Compound & Symmetry & System & Functional & Result \\
\hline
LiZn$_2$CoMn$_2$O$_8$ & P4$_3$2$_1$2 & element: Li & r²SCAN+U & mean binding energy E$_b$ of the Li atoms 4.86 eV; average potential vs. Li metal for complete Li removal 4.86 V; volume expansion on Li insertion, relative to the empty host 0.4 %; energy of the fully Li-extracted structure relative to competing phases 68 meV/atom; max. strain at 100% Li removal 0.3 % \\
Li$_6$Mn$_9$Rh$_7$O$_{32}$ & R-3m & element: Li & r²SCAN+U & mean binding energy E$_b$ of the Li atoms 4.60 eV; average potential vs. Li metal for complete Li removal 4.60 V; volume expansion on Li insertion, relative to the empty host 0.2 %; energy of the fully Li-extracted structure relative to competing phases 163 meV/atom; max. strain at 100% Li removal 0.2 % \\
LiMnTiO$_4$ & P3$_1$21 & element: Li & r²SCAN+U & mean binding energy E$_b$ of the Li atoms 3.98 eV; average potential vs. Li metal for complete Li removal 3.98 V; volume expansion on Li insertion, relative to the empty host 6.8 %; energy of the fully Li-extracted structure relative to competing phases 158 meV/atom; max. strain at 100% Li removal 2.6 % \\
LiMn$_2$Ti$_2$VO$_8$ & P4$_3$2$_1$2 & element: Li & r²SCAN+U & mean binding energy E$_b$ of the Li atoms 2.86 eV; average potential vs. Li metal for complete Li removal 2.86 V; volume expansion on Li insertion, relative to the empty host -0.1 %; energy of the fully Li-extracted structure relative to competing phases 29 meV/atom; max. strain at 100% Li removal 0.5 % \\
Li$_9$Fe$_6$V(PO$_4$)$_8$ & Pm & element: Li & r²SCAN+U & mean binding energy E$_b$ of the Li atoms 3.88 eV; average potential vs. Li metal for complete Li removal 3.88 V; volume expansion on Li insertion, relative to the empty host 5.4 %; energy of the fully Li-extracted structure relative to competing phases 72 meV/atom; specific energy as a positive electrode material in lithium cells 775 Wh/kg \\